Within r2SCAN+SOC, Ir2CaBaGe6 in Amm2 (under 6 GPa pressure) is found to have a computed electronic band gap of 0.00 eV.

Pt2Nb3Mo3 in R32 was studied in LAK, where its computed electronic band gap equals 0.00 eV.